With GGA-PBEsol, we obtain for the (10-10) surface of MgIn2 in P-62m (4.8 Å film) (remark: doubtful) a mean density of states in a window of roughly ±0.2 eV centred on EF of 0.552 states/eV per atom. With GGA-PBEsol, we obtain for a neutral In-site vacancy (V_In) (site 1 of 2) in Al3Ga3In2Sb8 in P1, no. 1 (32-atom cell, from the pure elements) (remark: doubtful) a formation energy E_f of 1.9 eV. Calculations on ordered In0.5Ga0.5Bi (110) in I-42d, no. 122 (4.6 Å film) with r²SCAN yield an E_surf of 0.3 J/m². With SevenNet-0 (machine-learned potential), we obtain for a neutral Mg-site vacancy (V_Mg) (site 2 of 4) in GaZnMg6 in Amm2, no. 38 (32-atom cell, from the pure elements) a formation energy E_f of 0.4 eV. Calculations on Li2MnBr2Cl2 in Pmm2 with r²SCAN yield a formation enthalpy of -1.8 eV atom⁻¹. Calculations on the (110) surface of Nb2RhCo in P4/mmm (5.9 Å film) with r²SCAN yield a mean density of states in a window of roughly ±0.2 eV centred on EF of 1.174 states/eV per atom. Calculations on Al at the Zn position (Al_Zn) (site 1 of 4) in ordered Mg0.125Zn0.875O in C2/m, no. 12 (1 in 21) with GGA-PBEsol (remark: doubtful) yield a substitution energy of -2.4 eV. Calculations on La2Mg (100) in Cmcm, no. 63 (5.7 Å film) with r²SCAN yield a mean distance to the closest neighbouring atom of 3.439 Å, a distance between the top and bottom atomic planes of the slab of 3.982 Å and a min. internuclear distance of 3.421 Å.